Ca2CoIr3Ga4 in P-4m2 by r²SCAN -> log-log slope of magnetic moment versus volume 1.65, B 113 GPa
Mn5Cr(PO4)6 in P1 by r2SCAN+U -> O 2p PDOS per atom integrated over occupied states 5.1, centroid of the occupied O 2p PDOS (E_VBM = 0) -3.87 eV
Ta2IrPd in P4/mmm by r²SCAN -> bare plasma frequency ωpl 6.30 eV, vF,rms 5.93 ×10⁵ m/s, interconnect figure of merit ρλ 7.77 ×10⁻¹⁶ Ω m², smallest principal plasma frequency 5.45 eV, max. plasma freq. 6.69 eV, ρλ product along the best axis 6.81 ×10⁻¹⁶ Ω m²
Ra4SnI4 in C2/m, 119Sn Mössbauer resonance by r2SCAN+rVV10 -> δIS (Sn, rel. to CaSnO3 or SnO2) 1.94 mm/s, Mössbauer quadrupole splitting of tin -0.20 mm/s, Vzz at the Sn nucleus 2.21 ×10²¹ V/m², asymmetry parameter of the electric field gradient at Sn 0.78